First-principles data

the gas-phase reaction ReBr2 → ReBr + Br
functional: a collision-limit estimate on ωB97M(2)//PBE0-D3(BJ)
remark: not checked against measurements; a ground state's spin is unsure
log₁₀ of the upper-bound high-pressure-limit rate coefficient in s⁻¹ at 200 °C: -28.2
log₁₀ of the upper-bound high-pressure-limit rate coefficient in s⁻¹ at 300 °C: -20.4
log₁₀ of the upper-bound high-pressure-limit rate coefficient in s⁻¹ at 400 °C: -14.9

In$_2$O$_3$ in the Ia-3 structure with 3.12% substitution of In by Ta (9.5×10²⁰ cm⁻³), periodic supercell, dopant charge state q = 0, site next to 6 O, undoped r2SCAN cell parameters, site point group 2, SOC not included
functional: r2SCAN meta-GGA
remark: not checked against measurements; another form is close in energy, and other methods may prefer it
penetration of the Fermi level into the conduction band of the impurity-free host with as many electrons in a uniform positive background: 1.702 eV

Ru(0001) (clean surface), C atom (in C2H3O; bonded to 3 H and C) of reacted MeCHO (split into C2H3O (on Ru) and H (on Ru)), areal coverage of 0.99 per square nanometer
functional: r2SCAN ΔSCF on r2SCAN+rVV10 geometries
remark: other products may be lower
C 1s XPS peak position on a Fermi-referenced binding-energy scale calibrated with one measured line: 284.41 eV

2H-WS2 (P63/mmc), interstitial H, 2H polytype, at the measured lattice, charge -1, atom: S with 3 W at 2.37 to 2.40 Å, 4.4 Å from the defect
functional: r2SCAN meta-GGA
ground-state partial charge on sulfur from Bader analysis: -0.71 e
shift in the QTAIM atomic charge of S from its value in the defect-free crystal: -0.03 e

gaseous CoCl2(NH3)
functional: PBE0-D3(BJ)
energy of the broken-symmetry doublet relative to the quartet: 76.3 kJ mol⁻¹

[Ti(C$_4$H$_5$O$_4$)(OH)$_3$(H$_2$O)] in aqueous solution, distorted octahedral, singlet, ligand bound by 2 carboxyl O, protonated at carboxyl O; ligand, in any protonation state: succinate
functional: ωB97M-V/SMD//B3LYP-D4 with no outer waters
IAO partial charge of Ti: 1.49 e
intrinsic atomic orbital charge on the succinate ligand: -0.49 e
⟨q$_{IAO}$⟩ of the OH ligands: -0.37 e
total IAO partial charge of the H₂O ligand: 0.11 e
max q$_{IAO}$(H): 0.440 e

4H-SiC (P6$_3$mc), vanadium-on-C substitution, 4H polytype, quasi-cubic C site, neutral charge state with 3 unpaired electrons, V relaxed off-site into an interstitial–vacancy-like pair
functional: r2SCAN meta-GGA
shortest V–C distance among the neighbors of V and of its initial site: 2.19 Å
k$_{stretch}$(V–C) for the C closest to V among those adjacent to it or to its initial site: 6.7 eV/Å²
V–Si distance for the 3 nearest Si atoms among the neighbors of V and of its initial site: 2.19 Å
spring constant for stretching between vanadium and each of the 3 closest silicon atoms adjacent to it or to its initial position: 14.9 eV/Å²
V–C distance for the 2nd to 3rd nearest C atoms among the neighbors of V and of its initial site: 2.20 Å
V–C bond-stretching force constant k (2nd–3rd closest C among the neighbours of V and of its original site): 6.1 eV/Å²

SiO$_2$(101) (α-cristobalite, 4.9 single silanols/nm²), reaction O-H* + Si2H6 → O-SiH2(SiH3)* + H2 (first ligand exchange), 1.63 nm² surface cell
functional: transition-state theory on HSE06-D3(BJ)//r2SCAN+rVV10 with a ωB97M-V cluster correction
remark: r2SCAN+rVV10 missed its lab check on barriers
lg(k/s⁻¹) for passage over the barrier from the adsorbed state at 300 °C: -3.4
lg(k/s⁻¹) for passage over the barrier from the adsorbed state at 400 °C: -1.2